Simulation summary

[r2SCAN] AlCuDy in P-62m (remark: metallic, and in good metals electrons carry most of the heat): electronic thermal conductivity from the Wiedemann–Franz law at 300 K = 20 W/(m·K), ratio of bulk modulus to shear modulus = 2.03, longitudinal elastic wave velocity (vl) = 4.47 km s⁻¹, vt = 2.44 km s⁻¹, average speed of sound = 2.72 km s⁻¹, Debye temperature = 304 K, theoretical minimum κL = 0.74 W/(m·K)